Compound  Symmetry  System  Functional  Result
W3Mo5N8  P-3m1  -3% uniaxial strain along [1-100]  r2SCAN meta-GGA  density of states within about 0.4 eV of the Fermi level 0.346 states/eV per atom; energy relative to the unstrained cell 16.77 meV/atom; uniaxial stress, positive in tension -17.77 GPa
YSc2Al2N5  Cm  -  DFT (PBE)  electron effective mass 0.33 electron masses
orthorhombic perovskite NaMgF3  -  +4.5% [100] uniaxial strain, lateral dimensions fixed  HSE03  computed smallest direct gap 8.614 eV
Cd5S3Se2  R3m  -  DFT (PBE)  computed band gap 0.64 eV